Computed values

rev-vdW-DF2 predicts that the reaction CCHO* → CCO* + H* on Ru(10-15) has a C-H bond length in the transition state (breaking bond) of 1.59 Å, a magnitude of the imaginary frequency at the transition state in the rigid-slab approximation of 799 1/cm, a Bader charge on the adsorbate in the transition state (net) of -1.03 e and a ZPE difference between transition state and initial state of -0.17 eV.
rev-vdW-DF2 gives the reaction cyclo[CCCH2CH2CCHCHCH2]* + O* → cyclo[CCCH2CHCCHCHCH2]* + OH* on Rh(211) a C-H bond length in the transition state (breaking bond) of 1.48 Å, a H···O distance in the TS geometry (bond making) of 1.22 Å, a magnitude of the imaginary frequency at the transition state in the rigid-slab approximation of 1602 1/cm, a Bader charge on the adsorbate in the transition state (net) of -1.12 e and a ZPE difference between transition state and initial state of -0.16 eV.